{"formula": "rhombohedral ScInAl2O6", "sg": "R3, #146", "xc": "LAK", "remark": "doubtful: it includes the strain energy of another functional's geometry", "mixing enthalpy with respect to R3c ScAlO3 and R3c InAlO3 [meV atom⁻¹]": 4.007}